DFT results

formula, symmetry, functional, remark, E_f [eV per atom], measured
AgTaO3, R-3c, DFT-LDA, doubtful: it includes the strain energy of another functional's geometry, -2.37, -
FeMn3Te4, C2/m, MACE-MPA-0 (machine-learned potential), -, -0.07, -
BaHfO2, R3m, SevenNet-0 (machine-learned potential), -, -2.44, -
IrCoNiAl, F-43m, DFT (PBE), -, -0.32, -
δ-MoN, P63mc, PET-OMAD-S (machine-learned potential), doubtful: it includes the strain energy of another functional's geometry, -0.63, MoN (phase not stated): formation enthalpy -17 kcal/mol
Hf2Pd3AlCl2, I-4m2, r2SCAN meta-GGA, doubtful: it includes the strain energy of another functional's geometry, -0.95, -
CdZn6O7, Imm2, MACE-MPA-0 (machine-learned potential), -, -1.50, -
CaTiO3, Cmcm, DFT (PBE), -, -3.14, CaTiO3 (Pnma): formation enthalpy -1660.6 kJ/mol (298 K)
ordered Hf0.5Ti0.5SiO4, I-4m2, MS2, doubtful: it includes the strain energy of another functional's geometry, -3.15, -
Ir2Cu, Fm-3m, SevenNet-0 (machine-learned potential), -, 0.77, -
MnNbBi2, P-3m1, PET-OMat-S (machine-learned potential), -, 0.35, -
TiCd, R-3m, MACE-MPA-0 (machine-learned potential), -, 0.12, -
WTa3Se5Te3, P3m1, r2SCAN meta-GGA, doubtful: it includes the strain energy of another functional's geometry, -0.60, -
HfWC, P3m1, WC, -, -0.45, -
InAgSe, P4/mmm, SevenNet-l3i5 (machine-learned potential), -, 0.06, -
ordered Ta0.25Nb0.75S1.75Te0.25, Cm, SevenNet-l3i5 (machine-learned potential), doubtful: it includes the strain energy of another functional's geometry, -0.94, -